Calculated properties

Formula & Case & Method & Mean basal-plane Born effective charge of Ga (⊥ c) [e] & Mean transverse (Born) effective charge Z*$_T$ of Ga for displacement and polarization along c [e] & Mean basal-plane Born effective charge of Sc (⊥ c) [e] & Mean transverse (Born) effective charge Z*$_T$ of Sc for displacement and polarization along c [e] & Mean basal-plane Born effective charge of N (⊥ c) [e] & Mean transverse (Born) effective charge Z*$_T$ of N for displacement and polarization along c [e] \\
\hline
wurtzite GaN doped with 33.3% Sc on the cation sites, with the dopants aligned in continuous columns along the c axis & σ = 0, Ga$_{32}$Sc$_{16}$N$_{48}$ supercell & r2SCAN+rVV10 & 2.72 & 2.76 & 3.05 & 3.29 & -2.83 & -2.94 \\